We ran harmonic transition-state theory on r2SCAN+rVV10//rev-vdW-DF2 on the reaction Ta(CH3O)4* → Ta(CH3O)3* + CH3O* on Si-terminated TaSi2(10-12) (remark: the same calculation in rev-vdW-DF2 missed its lab check on barriers; the surface itself rearranges) and found that its log10 of the backward rate constant in s⁻¹ (300 °C, per site at unit coverages) is 3.6.

When Mo on the B site (Mo_B) in h-BN in P6₃/mmc (at the chemical-potential limit giving the lowest formation energy, Δμ(Mo) = -0.05 eV, Δμ(B) = -1.64 eV (elemental references)) is calculated with r2SCAN+rVV10 with HSE06 band edges (remark: not converged with the cell's size; not checked against measurements), the formation energy with Fermi level at valence band top (charge +1) is 2.54 eV, the formation energy with Fermi level at valence band top (charge 0) is 5.45 eV, the formation energy with Fermi level at valence band top (charge -1) is 9.35 eV, the formation energy with Fermi level at valence band top (charge -2) is 14.63 eV and the formation energy with Fermi level in mid gap is 5.29 eV.

When the gas-phase reaction Si(OtBu)4 + HF → SiF(OtBu)3 + tBuOH is calculated with transition-state theory on PBE0-D3(BJ) (remark: not checked against measurements; the barrier from the reactants' complex may be much higher), the log10 of the rate per molecule in s⁻¹ under 100 Pa of the co-reactant (200 °C) is -6.2, the log10 of the rate per molecule in s⁻¹ under 100 Pa of the co-reactant (300 °C) is -4.6 and the log10 of the rate per molecule in s⁻¹ under 100 Pa of the co-reactant (400 °C) is -3.5.

When antipolar orthorhombic (Pbca) HfO2 with Ba on 3.12% of the cation sites and compensating vacancies on 1.56% of the O sites (clamped to the polar phase's (001) plane at +3% biaxial strain, in its own lowest orientation, one quasi-random Hf31BaO63 cell) is calculated with r2SCAN+rVV10 (remark: not checked against measurements), the shortest edge of the pseudocubic cell is 4.890 Å, the middle edge of the pseudocubic cell is 5.170 Å and the longest edge of the pseudocubic cell is 5.410 Å.